Calculated properties

When the (107) surface of Fe5Co4 (I4/mmm) is calculated with DFT (r2SCAN), the work function is 4.63 eV.
When Ge3 Ni1 Tm1 (100) (Cmmm) (no spin) is calculated with DFT (r2SCAN), the work function is 4.33 eV.
We ran DFT (r2SCAN) on Al5 Co2 Ta1 (116) (I4/mmm) (no spin) and found that its work function is 4.40 eV.
When A15 Nb₃Os (321) is calculated with DFT-PBEsol, the work function is 3.93 eV.
When Mg3 Pt5 (221) (Cmmm) is calculated with r2SCAN+rVV10, the work function is 4.67 eV.
When Al2 Ga2 Pr1 (114) (I4/mmm) is calculated with DFT (r2SCAN), the work function is 3.73 eV.
We ran r2SCAN+rVV10 on B1 Hf1 Rh3 (100) (Pm3̄m) and found that its work function is 3.85 eV.
When the (10-12) surface of YPt2Sn (P63/mmc) is calculated with r2SCAN+rVV10, the work function is 3.94 eV.
When Be1 Co1 Ta4 (201) (P4/mcc) (no spin) is calculated with DFT (r2SCAN), the work function is 4.13 eV.
We ran r2SCAN+rVV10 on the (10-10) surface of PbTe2 (P-3m1) and found that its work function is 4.50 eV.
We ran DFT (r2SCAN) on Fe8 Zn1 (301) (I4/mmm) and found that its work function is 4.77 eV.
We ran r2SCAN+rVV10 on Ca3 Eu1 O4 (110) (P4/mmm) and found that its work function is 2.39 eV.
We ran DFT (r2SCAN) on Si4 Ti5 (301) (Pnma) and found that its work function is 3.91 eV.
We ran r2SCAN+rVV10 on Te3 Ti1 Zr1 (101̄) (P2₁/m) and found that its work function is 4.44 eV.
We ran DFT (r2SCAN) on the (100) surface of RuIrO4 (Cmmm) and found that its work function is 5.59 eV.
We ran DFT (r2SCAN) on La1 Ni4 Pt1 (100) (F4̄3m) and found that its work function is 4.21 eV.